Relaxed structures from a DFT study of CoCl adsorbed on Co/Si-terminated CoSi(100) precovered with 8.5 Cl per nm²

They can include metastable forms and reference structures, such as a clean host or a free molecule. Learned potentials proposed many of the starting structures, and made any amorphous part.

A slab (Cl11Co49Si48, net moment 0.1 μB), relaxed in rev-vdW-DF2 with the first 48 atoms held:
108
Lattice="12.4992 0 0 -3.1248 9.3744 0 0 0 25" pbc="T T F"
Co 0 2.219 6
Co 6.25 2.219 6
Co 3.125 5.344 6
Co 9.374 5.344 6
Co 0 8.469 6
Co 6.25 8.469 6
Si 0.983 0 6.055
Si 7.232 0 6.055
Si 4.107 3.125 6.055
Si 10.357 3.125 6.055
Si 0.983 6.25 6.055
Si 7.232 6.25 6.055
Si 4.687 0.58 6.874
Si 10.937 0.58 6.874
Co 2.468 1.562 6.929
Co 8.718 1.562 6.929
Si 1.562 3.704 6.874
Si 7.812 3.704 6.874
Co -0.657 4.687 6.929
Co 5.593 4.687 6.929
Si -1.562 6.829 6.874
Si 4.687 6.829 6.874
Co 2.468 7.812 6.929
Co 8.718 7.812 6.929
Co 4.687 2.468 8.21
Co 10.937 2.468 8.21
Co 1.562 5.593 8.21
Co 7.812 5.593 8.21
Co -1.562 8.718 8.21
Co 4.687 8.718 8.21
Si 0.58 1.562 8.264
Si 6.829 1.562 8.264
Si 3.704 4.687 8.264
Si 9.954 4.687 8.264
Si 0.58 7.812 8.264
Si 6.829 7.812 8.264
Co 5.344 0 9.139
Co 11.594 0 9.139
Si 3.125 0.983 9.084
Si 9.374 0.983 9.084
Co 2.219 3.125 9.139
Co 8.469 3.125 9.139
Si 0 4.107 9.084
Si 6.25 4.107 9.084
Co -0.906 6.25 9.139
Co 5.344 6.25 9.139
Si 3.125 7.232 9.084
Si 9.374 7.232 9.084
Co 0.025 2.228 10.4
Co 6.253 2.207 10.448
Co 3.134 5.345 10.41
Co 9.38 5.33 10.426
Co 0.006 8.486 10.409
Co 6.243 8.469 10.407
Si 0.987 0.002 10.48
Si 4.107 3.089 10.519
Si 10.37 3.126 10.471
Si 7.246 6.234 10.489
Si 0.975 6.259 10.47
Si 4.099 9.353 10.501
Si 10.978 0.551 11.29
Co 2.489 1.55 11.337
Co 8.755 1.504 11.346
Si 1.561 3.681 11.313
Si 7.848 3.663 11.326
Co -0.624 4.663 11.319
Co 5.622 4.659 11.306
Si 4.705 6.822 11.288
Co 2.484 7.796 11.335
Co 8.713 7.782 11.276
Si 4.623 0.552 11.415
Si -1.619 6.766 11.363
Co 11.012 2.475 12.531
Co 1.575 5.604 12.548
Co -1.537 8.645 12.531
Co 7.825 5.538 12.64
Si 6.863 1.478 12.676
Co 4.718 2.467 12.716
Si 3.688 4.69 12.674
Si 0.587 7.796 12.724
Si 6.894 7.775 12.698
Co 4.718 8.673 12.669
Si 0.649 1.576 12.77
Si 10.029 4.638 12.783
Co -0.836 6.145 13.446
Co 5.273 6.154 13.434
Co 8.538 9.325 13.405
Si 9.59 0.94 13.526
Co 8.552 2.987 13.452
Co 2.255 3.142 13.454
Si 6.253 4.127 13.483
Si 3.153 7.077 13.495
Co 2.21 9.355 13.534
Si 0.075 4.019 13.688
Si 9.942 7.645 14.279
Co 6.463 2.336 14.711
Si 4.048 2.049 14.825
Cl 8.422 6.186 14.795
Cl 5.338 9.251 15.07
Cl 2.457 7.825 15.409
Cl 2.937 0.41 15.492
Cl 8.336 3.082 15.646
Cl 2.765 3.608 15.65
Cl 5.353 5.804 15.609
Cl -0.522 3.451 15.659
Cl -1.104 6.706 15.675
Cl 9.013 9.145 15.672
Cl 5.385 2.063 16.654

A slab (Cl11Co49Si48, net moment 2.1 μB), relaxed in rev-vdW-DF2 with the first 48 atoms held:
108
Lattice="12.4992 0 0 -3.1248 9.3744 0 0 0 25" pbc="T T F"
Co 0 2.219 6
Co 6.25 2.219 6
Co 3.125 5.344 6
Co 9.374 5.344 6
Co 0 8.469 6
Co 6.25 8.469 6
Si 0.983 0 6.055
Si 7.232 0 6.055
Si 4.107 3.125 6.055
Si 10.357 3.125 6.055
Si 0.983 6.25 6.055
Si 7.232 6.25 6.055
Si 4.687 0.58 6.874
Si 10.937 0.58 6.874
Co 2.468 1.562 6.929
Co 8.718 1.562 6.929
Si 1.562 3.704 6.874
Si 7.812 3.704 6.874
Co -0.657 4.687 6.929
Co 5.593 4.687 6.929
Si -1.562 6.829 6.874
Si 4.687 6.829 6.874
Co 2.468 7.812 6.929
Co 8.718 7.812 6.929
Co 4.687 2.468 8.21
Co 10.937 2.468 8.21
Co 1.562 5.593 8.21
Co 7.812 5.593 8.21
Co -1.562 8.718 8.21
Co 4.687 8.718 8.21
Si 0.58 1.562 8.264
Si 6.829 1.562 8.264
Si 3.704 4.687 8.264
Si 9.954 4.687 8.264
Si 0.58 7.812 8.264
Si 6.829 7.812 8.264
Co 5.344 0 9.139
Co 11.594 0 9.139
Si 3.125 0.983 9.084
Si 9.374 0.983 9.084
Co 2.219 3.125 9.139
Co 8.469 3.125 9.139
Si 0 4.107 9.084
Si 6.25 4.107 9.084
Co -0.906 6.25 9.139
Co 5.344 6.25 9.139
Si 3.125 7.232 9.084
Si 9.374 7.232 9.084
Co -0.006 2.222 10.408
Co 6.271 2.21 10.406
Co 3.139 5.349 10.403
Co 9.406 5.357 10.411
Co -0.017 8.464 10.437
Co 6.263 8.461 10.422
Si 4.111 3.108 10.462
Si 10.353 3.116 10.488
Si 0.979 6.24 10.481
Si 7.251 6.248 10.471
Si -2.149 9.365 10.535
Si 4.115 9.354 10.499
Si 4.648 0.538 11.348
Co 2.481 1.537 11.318
Co 8.739 1.541 11.294
Si 1.556 3.673 11.303
Si 7.83 3.662 11.328
Co -0.648 4.647 11.338
Co 5.628 4.638 11.3
Si -1.536 6.794 11.344
Si 4.724 6.795 11.284
Si 10.886 0.545 11.369
Co 2.481 7.786 11.353
Co 8.77 7.781 11.357
Co 4.761 2.454 12.538
Co 7.848 5.581 12.536
Co 10.977 2.466 12.591
Co 1.575 5.58 12.565
Co 4.682 8.622 12.637
Si 6.927 1.482 12.675
Si 0.603 1.586 12.719
Si 3.708 4.666 12.676
Si 0.589 7.792 12.717
Si 6.876 7.754 12.749
Co -1.583 8.647 12.716
Si 9.975 4.681 12.798
Co 2.293 3.094 13.399
Co 5.323 6.132 13.402
Co 8.496 9.287 13.437
Co 8.486 3.079 13.498
Co -0.83 6.11 13.471
Si 3.185 7.044 13.492
Co 2.209 9.373 13.497
Si 6.36 4.121 13.613
Si 0.131 3.98 13.736
Si 9.397 7.078 13.689
Si 9.935 1.411 14.314
Si 3.766 1.536 14.302
Co 6.128 2.127 14.685
Cl 5.301 9.243 14.799
Cl 2.207 0.092 14.879
Cl 2.466 7.895 15.351
Cl 5.595 5.336 15.494
Cl -0.505 6.502 15.549
Cl 2.972 3.057 15.637
Cl 8.777 6.602 15.644
Cl 11.35 0.396 15.667
Cl 9.052 2.903 15.728
Cl -0.172 3.442 15.755
Cl 5.913 1.628 16.733

A slab (Cl11Co49Si48, net moment 1 μB), relaxed in rev-vdW-DF2 with the first 48 atoms held:
108
Lattice="12.4992 0 0 -3.1248 9.3744 0 0 0 25" pbc="T T F"
Co 0 2.219 6
Co 6.25 2.219 6
Co 3.125 5.344 6
Co 9.374 5.344 6
Co 0 8.469 6
Co 6.25 8.469 6
Si 0.983 0 6.055
Si 7.232 0 6.055
Si 4.107 3.125 6.055
Si 10.357 3.125 6.055
Si 0.983 6.25 6.055
Si 7.232 6.25 6.055
Si 4.687 0.58 6.874
Si 10.937 0.58 6.874
Co 2.468 1.562 6.929
Co 8.718 1.562 6.929
Si 1.562 3.704 6.874
Si 7.812 3.704 6.874
Co -0.657 4.687 6.929
Co 5.593 4.687 6.929
Si -1.562 6.829 6.874
Si 4.687 6.829 6.874
Co 2.468 7.812 6.929
Co 8.718 7.812 6.929
Co 4.687 2.468 8.21
Co 10.937 2.468 8.21
Co 1.562 5.593 8.21
Co 7.812 5.593 8.21
Co -1.562 8.718 8.21
Co 4.687 8.718 8.21
Si 0.58 1.562 8.264
Si 6.829 1.562 8.264
Si 3.704 4.687 8.264
Si 9.954 4.687 8.264
Si 0.58 7.812 8.264
Si 6.829 7.812 8.264
Co 5.344 0 9.139
Co 11.594 0 9.139
Si 3.125 0.983 9.084
Si 9.374 0.983 9.084
Co 2.219 3.125 9.139
Co 8.469 3.125 9.139
Si 0 4.107 9.084
Si 6.25 4.107 9.084
Co -0.906 6.25 9.139
Co 5.344 6.25 9.139
Si 3.125 7.232 9.084
Si 9.374 7.232 9.084
Co 0.024 2.229 10.408
Co 3.138 5.346 10.404
Co 9.402 5.341 10.4
Co 0.007 8.481 10.418
Co 6.244 8.473 10.417
Si 0.991 0.007 10.485
Co 6.251 2.2 10.452
Si 4.11 3.099 10.517
Si 10.366 3.124 10.466
Si 7.239 6.241 10.456
Si 0.985 6.252 10.473
Si 4.1 9.349 10.515
Si 10.972 0.545 11.302
Co 2.495 1.549 11.341
Si 1.567 3.679 11.306
Si 7.836 3.662 11.319
Co -0.645 4.664 11.342
Co 5.624 4.655 11.293
Si -1.568 6.782 11.312
Si 4.697 6.831 11.291
Co 2.492 7.793 11.335
Co 8.713 7.773 11.316
Si 4.625 0.576 11.418
Co 8.745 1.51 11.356
Co 11.001 2.464 12.522
Co 7.874 5.586 12.516
Co -1.597 8.637 12.539
Co 1.561 5.584 12.554
Si 6.858 1.475 12.697
Co 4.778 2.554 12.694
Si 3.693 4.729 12.685
Si 0.581 7.771 12.691
Si 6.884 7.76 12.748
Co 4.685 8.68 12.721
Si 0.642 1.545 12.791
Si 9.987 4.672 12.797
Co 2.275 3.11 13.426
Co 5.336 6.19 13.367
Si 9.57 0.944 13.539
Co 8.575 3.014 13.466
Co -0.853 6.167 13.462
Co 2.096 9.313 13.506
Co 8.514 9.272 13.461
Si 6.37 4.214 13.565
Si 3.146 7.076 13.596
Si 0.097 3.987 13.662
Si 9.443 7.102 13.701
Co 6.527 2.357 14.714
Si 4.203 2.119 14.794
Cl 5.221 9.231 15.024
Cl 3.481 0.149 15.106
Cl 5.582 5.395 15.468
Cl -0.559 6.718 15.518
Cl 11.714 0.3 15.585
Cl -0.521 3.524 15.619
Cl 8.733 6.458 15.57
Cl 8.42 3.055 15.659
Cl 2.685 3.311 15.712
Cl 2.747 7.178 15.662
Cl 5.471 2.002 16.666

A slab (Cl11Co49Si48, net moment 2.1 μB), relaxed in rev-vdW-DF2 with the first 48 atoms held:
108
Lattice="12.4992 0 0 -3.1248 9.3744 0 0 0 25" pbc="T T F"
Co 0 2.219 6
Co 6.25 2.219 6
Co 3.125 5.344 6
Co 9.374 5.344 6
Co 0 8.469 6
Co 6.25 8.469 6
Si 0.983 0 6.055
Si 7.232 0 6.055
Si 4.107 3.125 6.055
Si 10.357 3.125 6.055
Si 0.983 6.25 6.055
Si 7.232 6.25 6.055
Si 4.687 0.58 6.874
Si 10.937 0.58 6.874
Co 2.468 1.562 6.929
Co 8.718 1.562 6.929
Si 1.562 3.704 6.874
Si 7.812 3.704 6.874
Co -0.657 4.687 6.929
Co 5.593 4.687 6.929
Si -1.562 6.829 6.874
Si 4.687 6.829 6.874
Co 2.468 7.812 6.929
Co 8.718 7.812 6.929
Co 4.687 2.468 8.21
Co 10.937 2.468 8.21
Co 1.562 5.593 8.21
Co 7.812 5.593 8.21
Co -1.562 8.718 8.21
Co 4.687 8.718 8.21
Si 0.58 1.562 8.264
Si 6.829 1.562 8.264
Si 3.704 4.687 8.264
Si 9.954 4.687 8.264
Si 0.58 7.812 8.264
Si 6.829 7.812 8.264
Co 5.344 0 9.139
Co 11.594 0 9.139
Si 3.125 0.983 9.084
Si 9.374 0.983 9.084
Co 2.219 3.125 9.139
Co 8.469 3.125 9.139
Si 0 4.107 9.084
Si 6.25 4.107 9.084
Co -0.906 6.25 9.139
Co 5.344 6.25 9.139
Si 3.125 7.232 9.084
Si 9.374 7.232 9.084
Co -0.005 2.221 10.408
Co 6.271 2.21 10.406
Co 3.139 5.349 10.402
Co 9.406 5.357 10.411
Co -0.017 8.464 10.437
Co 6.263 8.461 10.422
Si 4.111 3.108 10.462
Si 10.353 3.116 10.488
Si 0.979 6.24 10.481
Si 7.251 6.248 10.471
Si -2.149 9.365 10.535
Si 4.115 9.354 10.499
Si 4.648 0.539 11.348
Co 2.482 1.537 11.319
Co 8.739 1.541 11.294
Si 1.557 3.673 11.303
Si 7.829 3.662 11.327
Co -0.648 4.647 11.338
Co 5.628 4.638 11.3
Si -1.537 6.794 11.344
Si 4.724 6.795 11.283
Si 10.886 0.545 11.37
Co 2.481 7.786 11.353
Co 8.77 7.781 11.357
Co 4.762 2.454 12.538
Co 7.848 5.582 12.535
Co 10.977 2.467 12.592
Co 1.576 5.58 12.565
Co 4.682 8.623 12.636
Si 6.927 1.483 12.676
Si 0.603 1.586 12.72
Si 3.708 4.666 12.676
Si 0.589 7.792 12.717
Si 6.876 7.755 12.749
Co -1.582 8.646 12.716
Si 9.975 4.681 12.797
Co 2.293 3.095 13.399
Co 5.324 6.133 13.401
Co 8.497 9.287 13.437
Co 8.485 3.08 13.497
Co -0.829 6.11 13.471
Si 3.186 7.045 13.492
Co 2.209 9.373 13.498
Si 6.361 4.121 13.613
Si 0.131 3.98 13.737
Si 9.398 7.077 13.689
Si 9.937 1.414 14.318
Si 3.765 1.535 14.3
Co 6.126 2.127 14.687
Cl 5.302 9.243 14.797
Cl 2.209 0.09 14.882
Cl 2.467 7.896 15.351
Cl 5.595 5.338 15.493
Cl -0.504 6.5 15.548
Cl 2.973 3.057 15.637
Cl 8.778 6.601 15.644
Cl 11.354 0.395 15.666
Cl 9.058 2.903 15.726
Cl -0.168 3.442 15.757
Cl 5.909 1.631 16.733

A slab (Cl11Co49Si48, net moment 0.9 μB), relaxed in rev-vdW-DF2 with the first 48 atoms held:
108
Lattice="12.4992 0 0 -3.1248 9.3744 0 0 0 25" pbc="T T F"
Co 0 2.219 6
Co 6.25 2.219 6
Co 3.125 5.344 6
Co 9.374 5.344 6
Co 0 8.469 6
Co 6.25 8.469 6
Si 0.983 0 6.055
Si 7.232 0 6.055
Si 4.107 3.125 6.055
Si 10.357 3.125 6.055
Si 0.983 6.25 6.055
Si 7.232 6.25 6.055
Si 4.687 0.58 6.874
Si 10.937 0.58 6.874
Co 2.468 1.562 6.929
Co 8.718 1.562 6.929
Si 1.562 3.704 6.874
Si 7.812 3.704 6.874
Co -0.657 4.687 6.929
Co 5.593 4.687 6.929
Si -1.562 6.829 6.874
Si 4.687 6.829 6.874
Co 2.468 7.812 6.929
Co 8.718 7.812 6.929
Co 4.687 2.468 8.21
Co 10.937 2.468 8.21
Co 1.562 5.593 8.21
Co 7.812 5.593 8.21
Co -1.562 8.718 8.21
Co 4.687 8.718 8.21
Si 0.58 1.562 8.264
Si 6.829 1.562 8.264
Si 3.704 4.687 8.264
Si 9.954 4.687 8.264
Si 0.58 7.812 8.264
Si 6.829 7.812 8.264
Co 5.344 0 9.139
Co 11.594 0 9.139
Si 3.125 0.983 9.084
Si 9.374 0.983 9.084
Co 2.219 3.125 9.139
Co 8.469 3.125 9.139
Si 0 4.107 9.084
Si 6.25 4.107 9.084
Co -0.906 6.25 9.139
Co 5.344 6.25 9.139
Si 3.125 7.232 9.084
Si 9.374 7.232 9.084
Co 0.024 2.229 10.408
Co 3.138 5.345 10.404
Co 9.403 5.341 10.401
Co 0.007 8.482 10.418
Co 6.244 8.473 10.417
Si 0.991 0.006 10.485
Co 6.251 2.2 10.452
Si 4.11 3.099 10.517
Si 10.367 3.123 10.466
Si 7.24 6.241 10.456
Si 0.985 6.252 10.473
Si 4.1 9.349 10.514
Si 10.972 0.545 11.302
Co 2.494 1.549 11.341
Si 1.567 3.679 11.306
Si 7.836 3.662 11.32
Co -0.645 4.664 11.342
Co 5.625 4.655 11.292
Si -1.569 6.782 11.312
Si 4.697 6.83 11.292
Co 2.492 7.792 11.336
Co 8.713 7.774 11.314
Si 4.624 0.576 11.418
Co 8.746 1.511 11.355
Co 11.002 2.465 12.523
Co 7.875 5.588 12.516
Co -1.597 8.636 12.54
Co 1.562 5.583 12.554
Si 6.859 1.477 12.695
Co 4.779 2.556 12.695
Si 3.695 4.727 12.686
Si 0.58 7.772 12.692
Si 6.885 7.76 12.747
Co 4.685 8.68 12.72
Si 0.641 1.543 12.791
Si 9.988 4.673 12.797
Co 2.274 3.11 13.427
Co 5.338 6.188 13.366
Si 9.571 0.948 13.539
Co 8.575 3.016 13.464
Co -0.85 6.165 13.462
Co 2.1 9.312 13.504
Co 8.512 9.272 13.461
Si 6.372 4.215 13.568
Si 3.146 7.074 13.594
Si 0.096 3.986 13.663
Si 9.446 7.103 13.703
Co 6.529 2.356 14.714
Si 4.207 2.118 14.794
Cl 5.218 9.234 15.018
Cl 3.48 0.149 15.101
Cl 5.588 5.399 15.47
Cl -0.55 6.712 15.519
Cl 11.693 0.294 15.586
Cl -0.515 3.517 15.621
Cl 8.741 6.456 15.57
Cl 8.421 3.055 15.659
Cl 2.693 3.312 15.712
Cl 2.753 7.184 15.66
Cl 5.476 1.995 16.666

A slab (Cl11Co49Si48, net moment 1.2 μB), relaxed in rev-vdW-DF2 with the first 48 atoms held:
108
Lattice="12.4992 0 0 -3.1248 9.3744 0 0 0 25" pbc="T T F"
Co 0 2.219 6
Co 6.25 2.219 6
Co 3.125 5.344 6
Co 9.374 5.344 6
Co 0 8.469 6
Co 6.25 8.469 6
Si 0.983 0 6.055
Si 7.232 0 6.055
Si 4.107 3.125 6.055
Si 10.357 3.125 6.055
Si 0.983 6.25 6.055
Si 7.232 6.25 6.055
Si 4.687 0.58 6.874
Si 10.937 0.58 6.874
Co 2.468 1.562 6.929
Co 8.718 1.562 6.929
Si 1.562 3.704 6.874
Si 7.812 3.704 6.874
Co -0.657 4.687 6.929
Co 5.593 4.687 6.929
Si -1.562 6.829 6.874
Si 4.687 6.829 6.874
Co 2.468 7.812 6.929
Co 8.718 7.812 6.929
Co 4.687 2.468 8.21
Co 10.937 2.468 8.21
Co 1.562 5.593 8.21
Co 7.812 5.593 8.21
Co -1.562 8.718 8.21
Co 4.687 8.718 8.21
Si 0.58 1.562 8.264
Si 6.829 1.562 8.264
Si 3.704 4.687 8.264
Si 9.954 4.687 8.264
Si 0.58 7.812 8.264
Si 6.829 7.812 8.264
Co 5.344 0 9.139
Co 11.594 0 9.139
Si 3.125 0.983 9.084
Si 9.374 0.983 9.084
Co 2.219 3.125 9.139
Co 8.469 3.125 9.139
Si 0 4.107 9.084
Si 6.25 4.107 9.084
Co -0.906 6.25 9.139
Co 5.344 6.25 9.139
Si 3.125 7.232 9.084
Si 9.374 7.232 9.084
Co 0.006 2.227 10.403
Co 6.276 2.21 10.399
Co 9.364 5.342 10.427
Co 3.147 5.35 10.413
Co -0.005 8.464 10.428
Co 6.229 8.451 10.432
Si 0.979 0.01 10.487
Si 4.116 3.114 10.458
Si 10.35 3.112 10.487
Si 0.994 6.227 10.485
Si 7.23 6.218 10.525
Si 4.107 9.353 10.514
Si 4.674 0.543 11.333
Si 10.902 0.566 11.326
Co 2.497 1.531 11.316
Co 8.73 1.523 11.303
Si 1.57 3.684 11.3
Si 7.822 3.682 11.332
Co -0.629 4.645 11.31
Co 5.643 4.633 11.317
Si -1.554 6.783 11.307
Co 2.495 7.793 11.325
Co 8.726 7.78 11.327
Si 4.721 6.761 11.35
Co 4.764 2.454 12.52
Co 11.012 2.463 12.58
Co 1.61 5.588 12.615
Si 0.559 7.824 12.641
Co -1.589 8.68 12.601
Si 6.865 1.512 12.729
Si 0.613 1.61 12.717
Si 3.76 4.635 12.709
Si 10.007 4.632 12.738
Co 7.875 5.597 12.724
Si 6.818 7.891 12.685
Co 4.626 8.603 12.706
Co 8.538 3.034 13.392
Co 2.268 3.085 13.375
Co -0.85 6.114 13.418
Co 8.485 9.281 13.428
Co 5.408 6.053 13.549
Si 3.173 7.045 13.541
Si 9.446 7.165 13.503
Co 2.139 9.328 13.545
Si 6.334 3.804 13.69
Si 0.169 4.039 13.743
Si 3.465 1.307 13.979
Si 9.949 1.37 14.273
Co 1.228 7.185 14.617
Cl -1.078 9.26 14.823
Cl 5.23 9.301 14.842
Cl 7.279 6.244 14.93
Cl -2.045 6.44 15.38
Cl 4.132 6.233 15.458
Cl 2.92 2.722 15.591
Cl 11.393 0.351 15.677
Cl 9.178 2.886 15.656
Cl 6.011 3.39 15.742
Cl -0.085 3.862 15.845
Cl 1.999 8.864 15.838

A slab (Cl10Co48Si48), relaxed in rev-vdW-DF2 with the first 48 atoms held:
106
Lattice="12.4992 0 0 -3.1248 9.3744 0 0 0 25" pbc="T T F"
Co 0 2.219 6
Co 6.25 2.219 6
Co 3.125 5.344 6
Co 9.374 5.344 6
Co 0 8.469 6
Co 6.25 8.469 6
Si 0.983 0 6.055
Si 7.232 0 6.055
Si 4.107 3.125 6.055
Si 10.357 3.125 6.055
Si 0.983 6.25 6.055
Si 7.232 6.25 6.055
Si 4.687 0.58 6.874
Si 10.937 0.58 6.874
Co 2.468 1.562 6.929
Co 8.718 1.562 6.929
Si 1.562 3.704 6.874
Si 7.812 3.704 6.874
Co -0.657 4.687 6.929
Co 5.593 4.687 6.929
Si -1.562 6.829 6.874
Si 4.687 6.829 6.874
Co 2.468 7.812 6.929
Co 8.718 7.812 6.929
Co 4.687 2.468 8.21
Co 10.937 2.468 8.21
Co 1.562 5.593 8.21
Co 7.812 5.593 8.21
Co -1.562 8.718 8.21
Co 4.687 8.718 8.21
Si 0.58 1.562 8.264
Si 6.829 1.562 8.264
Si 3.704 4.687 8.264
Si 9.954 4.687 8.264
Si 0.58 7.812 8.264
Si 6.829 7.812 8.264
Co 5.344 0 9.139
Co 11.594 0 9.139
Si 3.125 0.983 9.084
Si 9.374 0.983 9.084
Co 2.219 3.125 9.139
Co 8.469 3.125 9.139
Si 0 4.107 9.084
Si 6.25 4.107 9.084
Co -0.906 6.25 9.139
Co 5.344 6.25 9.139
Si 3.125 7.232 9.084
Si 9.374 7.232 9.084
Co 0 2.223 10.411
Co 6.268 2.211 10.396
Co 3.141 5.343 10.409
Co 9.407 5.359 10.404
Co -0.019 8.46 10.438
Co 6.251 8.464 10.43
Si 4.11 3.099 10.469
Si 10.356 3.111 10.487
Si 0.984 6.231 10.486
Si 7.244 6.257 10.464
Si -2.153 9.363 10.536
Si 4.106 9.36 10.515
Si 4.66 0.542 11.345
Co 2.494 1.52 11.33
Co 8.728 1.544 11.303
Si 1.57 3.666 11.314
Si 7.841 3.673 11.29
Co -0.637 4.642 11.329
Co 5.62 4.638 11.295
Si -1.538 6.784 11.339
Si 4.718 6.798 11.303
Co 2.487 7.772 11.344
Si 10.879 0.555 11.366
Co 8.752 7.789 11.351
Co 7.845 5.585 12.515
Co 4.8 2.493 12.552
Co 10.986 2.48 12.595
Co 1.586 5.574 12.584
Si 6.883 1.542 12.721
Si 0.603 1.587 12.719
Si 3.715 4.664 12.708
Si 0.575 7.787 12.703
Co -1.626 8.612 12.714
Co 4.642 8.645 12.668
Si 9.983 4.69 12.776
Si 6.856 7.762 12.754
Co 2.313 3.067 13.401
Co 8.493 3.097 13.441
Co 5.334 6.137 13.411
Co 8.461 9.3 13.436
Si 6.391 4.038 13.511
Co -0.825 6.088 13.473
Si 3.183 7.058 13.528
Co 2.17 9.34 13.479
Si 0.157 3.972 13.745
Si 9.356 7.065 13.665
Si 3.594 1.316 14.092
Si 9.897 1.447 14.306
Cl 5.226 9.32 14.82
Cl -1.093 9.364 14.868
Cl 5.719 4.993 15.411
Cl 2.409 7.984 15.384
Cl -0.509 6.423 15.559
Cl 8.774 6.632 15.642
Cl 11.281 0.413 15.668
Cl 3.212 2.768 15.671
Cl 8.981 2.945 15.7
Cl -0.032 3.383 15.765
